First-principles data

1. Bi2SbGaTe6 (space group Cm), (100) plane strained biaxially by +1.5%, remaining dimensions unchanged: rev-vdW-DF2 mean distance to the nearest neighbour 2.974 Å, shortest distance from Sb to its first shell of neighbours 2.987 Å, longest distance from Sb to its first shell of neighbours 3.312 Å